First-principles data

Formula; System; Method; Remark; Total electron-impact ionization cross section at 200 eV [Å²]; Total electron-impact ionization cross section at 500 eV [Å²]; Total electron-impact ionization cross section at 1000 eV [Å²]
gaseous WF5(OtBu); name: (tert-butoxo)pentafluorotungsten; binary-encounter-Bethe (BEB) theory on G0W0 levels//ωB97X-D3(BJ); not checked against measurements; 18.9; 12.0; 7.48
gaseous GeF3Cl; name: chlorotrifluorogermane; binary-encounter-Bethe (BEB) theory on G0W0 levels//ωB97X-D3(BJ); not checked against measurements; 7.59; 4.81; 3.01